DFT results

| Formula | Space group | Functional | Result |
|---|---|---|---|
| Zr₂(AsO₄)₂(SO₄) | Pc | r²SCAN+rVV10 | formation energy per atom -2.25 eV/atom |
| Ag₂MgGeS₄ | Pc | r2SCAN | volume 22.4 Å3/atom |